{"compound": "tetragonal SrPbSn2O6", "space_group": "I-42m", "system": "(100) in-plane biaxial strain of +3%, no out-of-plane cell relaxation", "method": "r2SCANh", "calculated Eg (direct) [eV]": 2.849, "median ħω of optical transitions [eV]": 8.073}
{"compound": "rhombohedral K2InBiI6", "space_group": "R3", "method": "HSE06", "calculated Eg (direct) [eV]": 1.883, "orientationally averaged effective hole mass (harmonic average) [mₑ]": 0.254}
{"compound": "hexagonal Sc3P2Bi", "space_group": "P63/mmc", "method": "r²SCAN", "remark": "doubtful: the average over energy may be far from the value at the Fermi level itself, and can even change the other way", "average DOS within approximately ±0.4 eV of the Fermi level [states/eV per atom]": 0.362}
{"compound": "NiGaF5", "space_group": "Immm", "system": "on the lattice of ZnGaF5", "method": "PBEsol+U", "remark": "doubtful", "orientationally averaged effective hole mass (harmonic average) [mₑ]": 5.138}
{"compound": "VIr2Co", "space_group": "Pmmn", "method": "vdW-DF-cx", "average DOS within approximately ±0.2 eV of the Fermi level [states/eV per atom]": 0.845}
{"compound": "tetragonal BaLuTe2H", "space_group": "P4/mmm", "method": "PET-MAD-S 1.6 (machine-learned potential)", "remark": "without LO-TO splitting", "maximum zone-center phonon frequency (no LO-TO splitting) [cm⁻¹]": 1163}
{"compound": "monoclinic In4P2BiSb", "space_group": "Pm", "system": "50% unlike-species pairs, Pm ordering", "method": "HSE06", "calculated VBM–CBM gap [eV]": 0.00}
{"compound": "SnZnSe2", "system": "freestanding sheet, ε_biax = +2.4% in plane", "method": "PBEsol", "remark": "doubtful", "conduction band minimum below the vacuum level [eV]": 4.31}